Computed values

HSE06 gives the (110) surface of TiTa₄Mo₅ [P4/mmm] (6.8-Å-thick slab) (remark: doubtful) a density of states within about 0.2 eV of the Fermi energy of 0.678 states/eV per atom.

r2SCAN+D3(BJ) predicts that Ag₂Zn₄AlGaSe₈ [Amm2] has an effective mass of electrons of 0.12 mₑ.

HSE06 predicts that ordered Hg₀.₂₅Zn₀.₇₅S [Pm] has a computed widest DOS gap near the Fermi level E_F of 2.190 eV and a computed E_LUMO − E_HOMO of 2.190 eV.

vdW-DF-cx gives ordered AuIn₀.₅Al₁.₅ [P-4m2] a density of states within about 0.4 eV of the Fermi energy of 0.283 states/eV per atom.

r2SCAN+SOC predicts that the (10-10) surface of Ca₃STe₂ [P6₃/mmc] (11.0-Å-thick slab) (remark: doubtful: the cells may differ in a second way, such as a distortion that only some of them made, so their differences needn't come from the stated change) has a surface energy σ of 1.00 J m-2.

PBEsol gives a neutral Cd vacancy (site 1 of 5) in Cd5Zn3Se2Te6 [R3m] (48-atom cell) (remark: doubtful) a net spin magnetization integrated over the cell of 0.150 Bohr magnetons and a max. atomic spin moment m_s of 0.020 Bohr magnetons.

HSE06 predicts that CaPdBi [F-43m] (remark: doubtful: it includes the strain energy of another functional's geometry) has a ΔE_f of -0.83 eV per atom.

r2SCAN gives LaY5As5P [Cm] a volume per atom of 25.2 Å^3/atom.